Calculated properties

Q: What does AM05 give for hafnium replacing chromium (Hf(Cr)) in fcc CrH2 (substituted fraction x = 1/8) (remark: not the ground state; doubtful)?
A: The net spin moment of the cell is 6.832 μB.

Q: What does r2SCAN give for a neutral Rh vacancy in Rh2O3 in R-3c (40-atom cell)?
A: The net spin moment of the cell is 3.002 μB and the largest spin moment on one atom is 0.286 μB.

Q: What does PBEsol give for a neutral nitrogen vacancy (V(N)) in nitratine (NaNO3) (calculated in a cell of 40 atoms)?
A: The net spin moment of the cell is 1 μB and the largest spin moment on one atom is 0.334 μB.

Task: estimate the r2SCAN result for molybdenum replacing vanadium (Mo(V)) (8-fold site) in γ-LiV2O5 (substituted fraction x = 1/8).
Answer: net spin moment of the cell 4.999 μB and largest spin moment on one atom 1.413 μB

Task: estimate the PBEsol+D3 result for Zn substituting for In (site 2 of 3) in In3Ga5N8 in P3m1 (16.7% Zn) (remark: doubtful).
Answer: net spin moment of the cell 0.207 μB and largest spin moment on one atom 0.062 μB

Q: What does PBE+D3(BJ) give for Fe substituting for W in WS2 in P63/mmc (1 in 8)?
A: The net spin moment of the cell is 2.004 μB and the largest spin moment on one atom is 1.743 μB.

Q: What does r2SCAN+rVV10 give for iron replacing molybdenum (Fe(Mo)) in ordered W0.5Mo0.5Te2 in P-6m2 (substituted fraction x = 1/4)?
A: The net spin moment of the cell is 2.001 μB and the largest spin moment on one atom is 2.717 μB.

Task: estimate the PBE result for a neutral gold vacancy (V(Au)) in LiAuS in Fddd (calculated in a cell of 24 atoms) (remark: doubtful).
Answer: net spin moment of the cell 0.493 μB and largest spin moment on one atom 0.076 μB

Q: What does PBEsol give for nitrogen replacing oxygen (N(O)) (next to 1 Hf and 2 Zr) in HfZr2TiO8 in C222 (4.17% N doping)?
A: The net spin moment of the cell is 1 μB and the largest spin moment on one atom is 0.472 μB.

Task: estimate the PBEsol result for a neutral gallium vacancy (V(Ga)) in In3GaN3As in P3m1 (calculated in a cell of 32 atoms) (remark: doubtful).
Answer: net spin moment of the cell 0.177 μB and largest spin moment on one atom 0.021 μB

Task: estimate the PBEsol result for a neutral Zn vacancy (site 5 of 5) in MgZn5O6 in P3m1 (36-atom cell) (remark: doubtful: the moment doesn't fit the electron count, so bands are partly filled on this k-mesh).
Answer: net spin moment of the cell 1.263 μB and largest spin moment on one atom 0.252 μB

Q: What does PBE give for neutral antisite gallium on the phosphorus sublattice (Ga(P)) in GaAl4PAs4 in R3m (calculated in a cell of 40 atoms) (remark: doubtful: the moment doesn't fit the electron count, so bands are partly filled on this k-mesh)?
A: The net spin moment of the cell is 1.556 μB and the largest spin moment on one atom is 0.195 μB.

Task: estimate the r2SCAN result for nickel replacing iron (Ni(Fe)) in KFeTe2 in C2/c (doped at 1 in 8, biaxially strained by +3% in the (010) plane).
Answer: net spin moment of the cell 2 μB and largest spin moment on one atom 3.332 μB

Task: estimate the BLYP result for a neutral nitrogen vacancy (V(N)) (site 2 of 4) in α-Ge3N4 (calculated in a cell of 28 atoms) (remark: doubtful).
Answer: net spin moment of the cell 0.407 μB and largest spin moment on one atom 0.020 μB

Task: estimate the PBE result for bismuth replacing tin (Bi(Sn)) in Pb2TiSnO6 in P4mm (substituted fraction x = 1/4).
Answer: net spin moment of the cell 0.995 μB and largest spin moment on one atom 0.241 μB

Q: What does PBE+D3(BJ) give for sulfur replacing chlorine (S(Cl)) in Sr2H2ClBr in P4mm (substituted fraction x = 1/4)?
A: The net spin moment of the cell is 1 μB and the largest spin moment on one atom is 0.595 μB.

Q: What does AM05 give for chlorine replacing selenium (Cl(Se)) in Sn3SeTe2 in P-3m1 (substituted fraction x = 1/4) (remark: doubtful: the moment doesn't fit the electron count, so bands are partly filled on this k-mesh)?
A: The net spin moment of the cell is 0.540 μB and the largest spin moment on one atom is 0.030 μB.

Task: estimate the PBEsol result for neutral antisite selenium on the manganese sublattice (Se(Mn)) in ordered MnTe0.5Se0.5 in R-3m (calculated in a cell of 28 atoms) (remark: doubtful: the moment doesn't fit the electron count, so bands are partly filled on this k-mesh).
Answer: net spin moment of the cell 1.695 μB and largest spin moment on one atom 3.805 μB

Q: What does PBEsol give for nitrogen at a substitutional site (N(C)) in a sheet of C (+1.5% in-plane biaxial strain, 5.56% N doping) (remark: doubtful: the moment doesn't fit the electron count, so bands are partly filled on this k-mesh)?
A: The net spin moment of the cell is 0.556 μB and the largest spin moment on one atom is 0.077 μB.

Q: What does PBEsol give for Cl substituting for O in monoclinic NaOH in P21/m (1 in 8) (remark: doubtful)?
A: The net spin moment of the cell is 0.125 μB and the largest spin moment on one atom is 0.002 μB.

Task: estimate the PBE+rVV10L result for a neutral carbon vacancy (Vac(C)) (next to 1 Ga and 3 V) in GaVC2 in R3m (calculated in a cell of 28 atoms).
Answer: net spin moment of the cell 1.965 μB and largest spin moment on one atom 0.388 μB

Task: estimate the RPBE result for a neutral silicon vacancy (V(Si)) (next to 1 Sc and 3 Te) in ScSi2NbTe8 in Cm (calculated in a cell of 36 atoms) (remark: doubtful).
Answer: net spin moment of the cell 0.389 μB and largest spin moment on one atom 0.110 μB

Task: estimate the PBEsol result for bismuth replacing germanium (Bi(Ge)) (site 2 of 3) in ordered Si1.5Ge1.5N4 in Pm (substituted fraction x = 1/6) (remark: doubtful).
Answer: net spin moment of the cell 0.500 μB and largest spin moment on one atom 0.091 μB

Q: What does WC give for indium replacing titanium (In(Ti)) in cubic SrTiO3 in Pm-3m (substituted fraction x = 1/8) (remark: doubtful)?
A: The net spin moment of the cell is 0.232 μB and the largest spin moment on one atom is 0.020 μB.

Task: estimate the WC result for iron replacing magnesium (Fe(Mg)) (site 2 of 2) in ordered Mg0.75Cd0.25O in P4/mmm (doped at 1 in 12, biaxially strained by -2% in the (001) plane).
Answer: net spin moment of the cell 4.03 μB and largest spin moment on one atom 3.527 μB

Task: estimate the PBEsol0 result for Al substituting for Pt in Na2PtO3 in Fddd (1 in 4) (remark: doubtful).
Answer: net spin moment of the cell 1 μB

Task: estimate the PBE result for sulfur replacing arsenic (S(As)) (site 1 of 3) in B3As2Sb in Cm (substituted fraction x = 1/12).
Answer: net spin moment of the cell 0.999 μB and largest spin moment on one atom 0.301 μB

Q: What does r2SCAN give for a neutral N vacancy (site 1 of 4) in MgZnSi2N4 in P21 (32-atom cell)?
A: The net spin moment of the cell is 1 μB and the largest spin moment on one atom is 0.071 μB.

Task: estimate the PBEsol result for a neutral native potassium interstitial (K(i)) in K2NaGaP2 in C2/c (calculated in a cell of 24 atoms) (remark: doubtful: the moment doesn't fit the electron count, so bands are partly filled on this k-mesh).
Answer: net spin moment of the cell 0.527 μB and largest spin moment on one atom 0.033 μB

Q: What does r2SCAN+rVV10 give for a neutral chromium vacancy (V(Cr)) (4-fold site) in Cr2F5 in C2/c (calculated in a cell of 28 atoms)?
A: The net spin moment of the cell is 22 μB and the largest spin moment on one atom is 3.051 μB.

Q: What does HSE06 give for a neutral indium vacancy (V(In)) in normal spinel MgIn2O4 (calculated in a cell of 28 atoms) (remark: doubtful)?
A: The net spin moment of the cell is 3 μB.

Q: What does PBE give for a neutral Sn vacancy (site 3 of 4) in ZrSnC2 in P3m1 (48-atom cell) (remark: doubtful: the moment doesn't fit the electron count, so bands are partly filled on this k-mesh)?
A: The net spin moment of the cell is 0.515 μB and the largest spin moment on one atom is 0.468 μB.